DFT results

compound; symmetry; system; functional; result
Ti4NbCo5; P4/mmm; under 1.5 GPa; DFT (PBEsol); "density of states N(E) averaged over approximately EF ± 0.2 eV 0.978 states/eV per atom; DOS spin polarization near EF 13.06 %; largest single-site spin moment (m_max) 0.784 Bohr magnetons"
KSmSe2; R-3m; -; DFT (PBEsol); "density of states N(E) averaged over approximately EF ± 0.2 eV 2.286 states/eV per atom; mean Fermi velocity ⟨vF⟩ 0.519 10⁵ m/s; DOS spin polarization near EF 99.98 %; largest single-site spin moment (m_max) 5.310 Bohr magnetons"
Au2ZnSnSeTe3; Cm; -; DFT (r2SCAN); density of states N(E) averaged over approximately EF ± 0.2 eV 0.116 states/eV per atom
Zr3Ru; Immm; -; optB88-vdW; "density of states N(E) averaged over approximately EF ± 0.2 eV 1.012 states/eV per atom; mean Fermi velocity ⟨vF⟩ 3.451 10⁵ m/s"
Cu3Al; Pmm2; -; DFT (PBEsol); "density of states N(E) averaged over approximately EF ± 0.2 eV 0.282 states/eV per atom; mean Fermi velocity ⟨vF⟩ 9.047 10⁵ m/s; intraband plasma frequency ωp (isotropic average) 7.620 eV; product of resistivity and electron mean free path, averaged over directions 8.484 10⁻¹⁶ Ω m²"
Ti2AuB2; Cmmm; -; MS0; density of states N(E) averaged over approximately EF ± 0.2 eV 0.336 states/eV per atom
TiRuRhMg; F-43m; -; DFT (PBEsol); "density of states N(E) averaged over approximately EF ± 0.2 eV 0.630 states/eV per atom; mean Fermi velocity ⟨vF⟩ 4.719 10⁵ m/s; G_Hill 80.47 GPa; VRH Young's modulus 210.4 GPa; elastic constant C11 296.7 GPa; elastic constant C12 124.7 GPa"
YAg5; F-43m; -; HISS; density of states N(E) averaged over approximately EF ± 0.2 eV 0.471 states/eV per atom
Hf4PtPd; P4/mmm; +2.4% strain along [001], no Poisson relaxation; hybrid DFT (HSE06); "density of states N(E) averaged over approximately EF ± 0.2 eV 0.466 states/eV per atom; stress along the uniaxial loading direction (positive for tension) 3.667 GPa"
Ge8SiC; Imm2; -; DFT (PBEsol); "density of states N(E) averaged over approximately EF ± 0.2 eV 0.105 states/eV per atom; G_Hill 50.56 GPa; VRH Young's modulus 125.5 GPa; Hill-averaged Poisson ratio 0.241; empirically predicted hardness HV 7.635 GPa; longitudinal wave velocity of the polycrystalline aggregate 5.372 km s⁻¹"
TaV3Zn2C2; P3m1; -; DFT (r2SCAN); density of states N(E) averaged over approximately EF ± 0.2 eV 0.471 states/eV per atom
ZrCdCu; P-6m2; -; DFT (PBEsol); "density of states N(E) averaged over approximately EF ± 0.2 eV 0.552 states/eV per atom; mean Fermi velocity ⟨vF⟩ 4.357 10⁵ m/s; G_Hill 45.27 GPa; VRH Young's modulus 119.8 GPa; elastic constant C11 205.4 GPa; elastic constant C12 86.99 GPa"
HfMo2N; Cmmm; fixed HfTi2N cell; DFT (PBEsol); "density of states N(E) averaged over approximately EF ± 0.2 eV 0.801 states/eV per atom; mean Fermi velocity ⟨vF⟩ 3.412 10⁵ m/s; intraband plasma frequency ωp (isotropic average) 5.037 eV; product of resistivity and electron mean free path, averaged over directions 8.854 10⁻¹⁶ Ω m²"
CaLa2Zn3; P4/mmm; -; r²SCAN+SOC; density of states N(E) averaged over approximately EF ± 0.2 eV 0.775 states/eV per atom
Hf2VNbN4; P3m1; -; DFT (PBEsol); "density of states N(E) averaged over approximately EF ± 0.2 eV 0.389 states/eV per atom; G_Hill 157.6 GPa; VRH Young's modulus 402.1 GPa; elastic constant C11 543.4 GPa; elastic constant C12 154.8 GPa; elastic constant C13 177.8 GPa"
ScZrTe; P4/nmm; -; r²SCAN+SOC; density of states N(E) averaged over approximately EF ± 0.2 eV 0.617 states/eV per atom